Calculated properties

crystal	functional	electron barrier [eV]
CoAl (110)/ZrO2 (210) (polar orthorhombic hafnia type) interface	r2SCAN+rVV10 with HSE06 band edges	1.69